First-principles data

1. pristine β-Si3N4(0001), N atom (bonded to C and Ta) of intact adsorbed Ta(NtBu)(NEt2)3, coverage 0.67 per nm²: r2SCAN ΔSCF on r2SCAN+rVV10 geometries (remark: its lab check passed, but had no case like this; the surface is metastable, as it has a lower form) N 1s binding energy (referenced to the vacuum level of the adsorbate-free surface, calibrated to one measured line) 403.04 eV, ΔBE(N 1s) vs. the substrate peak 0.40 eV, ΔBE_initial(N 1s) vs. substrate peak 0.89 eV, core-hole screening contribution to the N 1s BE shift relative to the substrate signal -0.49 eV
2. clean monoclinic ZrO2(-111) surface, N atom (bonded to 2 H and N, and to Zr of the surface; donating an H bond to O) of intact adsorbed N2H4, coverage 0.75 per nm²: PBEsol ΔSCF on r2SCAN+rVV10 geometries (remark: its lab check passed, but had no case like this) N 1s binding energy (referenced to the vacuum level of the adsorbate-free surface, calibrated to one measured line) 406.25 eV
3. bare, unpassivated (10-10) AlN, surface N atom (bonded to 3 Al, and to Si of the adsorbate; 0.1 Å above the adsorbate-free surface's top heavy atom) beside intact adsorbed SiHCl3, coverage 1.08 per nm²: PBEsol ΔSCF on r2SCAN+rVV10 geometries (remark: its lab check passed, but had no case like this; partly dissociated, with a bond stretched by over 18%; at best metastable, as a reacted form is lower) N 1s binding energy (referenced to the vacuum level of the adsorbate-free surface, calibrated to one measured line) 402.43 eV, ΔBE(N 1s) vs. the substrate peak 1.07 eV
4. bare wurtzite ZnO(10-10), N atom (in C4H10N; bonded to 2 C, and to 2 Zn of the surface) of the adsorbed product of the step SiH2(NEt2)2 → SiH2(NEt2)* + NEt2*, coverage 0.75 per nm²: HSE06 ΔSCF on r2SCAN+rVV10 geometries (remark: its lab check passed, but had no case like this; the product may have lower forms) N 1s binding energy (referenced to the vacuum level of the adsorbate-free surface, calibrated to one measured line) 403.15 eV
5. α-cristobalite-type SiO2(101) with a surface fluorine concentration of 4.9 × 10¹⁸ atoms m⁻², N atom (bonded to 2 C and Zr, and to Si of the surface) of intact adsorbed Zr(NMe2)4, coverage 0.61 per nm²: PBEsol ΔSCF on r2SCAN+rVV10 geometries (remark: its lab check passed, but had no case like this; at best metastable, as a reacted form is lower) N 1s binding energy (referenced to the vacuum level of the adsorbate-free surface, calibrated to one measured line) 405.32 eV
6. chlorine-passivated α-Al2O3(0001), 5.1 terminal Cl + 5.1 bridging OH per nm², N atom (in C4H13N2Si; bonded to 2 C and Si) of the adsorbed product of the step O-H* + SiH(NMe2)3 → O-SiH(NMe2)2* + HNMe2, coverage 0.73 per nm²: HSE06 ΔSCF on r2SCAN+rVV10 geometries (remark: its lab check passed, but had no case like this; the product may have lower forms) N 1s binding energy (referenced to the vacuum level of the adsorbate-free surface, calibrated to one measured line) 405.39 eV
7. hydroxylated (001) face of anatase-phase TiO2 bearing 4.7 terminal OH groups per square nanometer, N atom (in C11H24N3Zr; bonded to 2 C and Zr; N-C 1.44 to 1.45 Å, N-Zr 2.02 Å) of reacted ZrCp(NMe2)3 (turned into C11H24N3Zr (with H from the slab, on O)), coverage 0.78 per nm²: HSE06 ΔSCF on r2SCAN+rVV10 geometries (remark: its lab check passed, but had no case like this; the real surface's full reconstruction is left out; other products may be lower) N 1s binding energy (referenced to the vacuum level of the adsorbate-free surface, calibrated to one measured line) 402.86 eV
8. dimerized Si(100) (2×1) fully covered by OH/H pairs, one per dimer, with the OH groups in line along one side of the row, N atom (in C16H41HfN4; bonded to 2 C and Hf; one of 3 alike) of reacted Hf(NEt2)4 (turned into C16H41HfN4 (with H from the slab, on O)), coverage 0.42 per nm²: HSE06 ΔSCF on r2SCAN+rVV10 geometries (remark: its lab check passed, but had no case like this; the surface is metastable, as it has a lower form; other products may be lower) N 1s binding energy (referenced to the vacuum level of the adsorbate-free surface, calibrated to one measured line) 402.09 eV
9. hydroxylated monoclinic HfO2(001), with 7.6 bridging OH per nm², N atom (in C12H29N3Ta; bonded to C and Ta) of the adsorbed product of the step O-H* + Ta(NtBu)(NEt2)3 → O-Ta(NtBu)(NEt2)2* + HNEt2, coverage 0.95 per nm²: PBEsol ΔSCF on r2SCAN+rVV10 geometries (remark: its lab check passed, but had no case like this; the product may have lower forms) N 1s binding energy (referenced to the vacuum level of the adsorbate-free surface, calibrated to one measured line) 401.61 eV
10. (111) surface of TiN with a full NH overlayer where the next nitrogen layer would lie, N atom (in NH3, which has no bond to the surface; bonded to 3 H; accepting an H bond from N, donating an H bond to N) of reacted NH2 (turned into NH3 (with H from the slab, with no bond to the surface)), coverage 1.08 per nm²: PBEsol ΔSCF on r2SCAN+rVV10 geometries (remark: its lab check passed, but had no case like this; an idealized termination; other products may be lower; a charge-transfer final state, so the main line may lie higher) N 1s core-level binding energy relative to EF (calibrated against one experimental peak) 399.70 eV, ΔBE(N 1s) vs. the substrate peak 2.26 eV
11. bare Ru(0001), N atom (bonded to 2 C and Ta, and to Ru of the surface; one of 2 alike) of intact adsorbed Ta(NtBu)(NEt2)3, coverage 0.63 per nm²: r2SCAN ΔSCF on r2SCAN+rVV10 geometries (remark: its lab check passed, but had no case like this) N 1s core-level binding energy relative to EF (calibrated against one experimental peak) 398.03 eV
12. bare GaN(10-10), surface N atom (bonded to H and 3 Ga; level with the adsorbate-free surface's top heavy atom) beside reacted iPrOH (split into C3H7O (on Ga) and H (on N)), coverage 1.01 per nm²: r2SCAN ΔSCF on r2SCAN+rVV10 geometries (remark: its lab check passed, but had no case like this; other products may be lower) N 1s binding energy (referenced to the vacuum level of the adsorbate-free surface, calibrated to one measured line) 402.56 eV, ΔBE(N 1s) vs. the substrate peak 0.77 eV, ΔBE_initial(N 1s) vs. substrate peak 0.03 eV, core-hole screening contribution to the N 1s BE shift relative to the substrate signal 0.74 eV
13. monoclinic HfO2(010) between TiN(001) electrodes with 7.5 more O per nm², N atom (bonded to 1 N at 1.40 Å and 3 Ti at 2.01 to 2.07 Å; 2.6 Å from the defect's centre; in the electrode's outer plane) at interstitial O (0.3 Å into the electrode from the electrode's outer plane) in a stack: r2SCAN ΔSCF (remark: atoms' shifts narrowly missed their lab check; one small model of the interface; includes a wider rearrangement of the stack; atoms move off their sites) Fermi-level-referenced N 1s binding energy (calibrated with one measured line) 397.55 eV, N 1s BE shift vs. the mean BE inside the defect-free electrode 0.49 eV
14. hydroxylated β-Ga2O3(010), with 5.8 terminal OH and 5.8 bridging OH per nm², N atom (in C4H12N2Sn; bonded to 2 C and Sn; one of 2 alike) of the adsorbed product of the step O-H* + O-Sn(NMe2)3* → (O)2Sn(NMe2)2* + HNMe2 (earlier: Sn(NMe2)4 binds at O-H and loses NMe2 as HNMe2), coverage 0.73 per nm²: PBEsol ΔSCF on r2SCAN+rVV10 geometries (remark: its lab check passed, but had no case like this; the product may have lower forms) N 1s binding energy (referenced to the vacuum level of the adsorbate-free surface, calibrated to one measured line) 402.49 eV
15. OH/H-terminated Si0.5Ge0.5(100) (OH on Si and H on Ge of each dimer, alternating sides along the row), N atom (in C8H26N4Sn; bonded to H, 2 C and Sn; donating an H bond to O; N-C 1.47 Å, N-Sn 2.44 Å) of reacted Sn(NMe2)4 (turned into C8H26N4Sn (with H2 from the slab, on Ge)), coverage 0.82 per nm²: HSE06 ΔSCF on r2SCAN+rVV10 geometries (remark: its lab check passed, but had no case like this; one random arrangement of the alloy; other products may be lower) N 1s binding energy (referenced to the vacuum level of the adsorbate-free surface, calibrated to one measured line) 404.37 eV
16. bare, unpassivated (110) GaAs, N atom (bonded to 2 H and N) of intact adsorbed N2H4, coverage 0.74 per nm²: r2SCAN ΔSCF on r2SCAN+rVV10 geometries (remark: its lab check passed, but had no case like this) N 1s binding energy (referenced to the vacuum level of the adsorbate-free surface, calibrated to one measured line) 405.44 eV
17. amorphous Ta2O5 between TiN(001) electrodes with 5.2 more O per nm², N atom (bonded to 4 Ti at 1.95 to 2.04 Å; 2.8 Å from the defect's centre; in the electrode's outer plane) at interstitial O (1.8 Å into the amorphous Ta2O5 from the electrode's outer plane) in a stack: LAK ΔSCF on r2SCAN geometries (remark: atoms' shifts narrowly missed their lab check; one small model of the interface; includes a wider rearrangement of the stack; atoms move off their sites) Fermi-level-referenced N 1s binding energy (calibrated with one measured line) 395.78 eV, N 1s BE shift vs. the mean BE inside the defect-free electrode -1.43 eV
18. bare Ir(111), N atom (bonded to 2 C and Hf, and to Ir of the surface; one of 2 alike) of intact adsorbed HfCp(NMe2)3, coverage 0.98 per nm²: RPBE ΔSCF on r2SCAN+rVV10 geometries (remark: its lab check passed, but had no case like this; partly dissociated, with a bond stretched by over 18%) N 1s core-level binding energy relative to EF (calibrated against one experimental peak) 398.26 eV